Within DD-RSH-CAM, a selenium vacancy in Cd2MgSSe2 (Cmc2_1) is found to have a (2+/0) defect level above the top of the valence band of 1.87 eV and a (2+/0) defect level below the bottom of the conduction band of 1.27 eV.

Within hybrid DFT (HSE06), a silver-on-cadmium antisite defect in AgCd2GaSe4 (I-42m) is found to have a (0/1−) defect level above the top of the valence band of 0.32 eV and a (0/1−) defect level below the bottom of the conduction band of 1.12 eV.